Calculated properties

Al8Sb3P5 [C2] by mBEEF → directionally averaged hole effective mass (harmonic mean) 0.380 m_0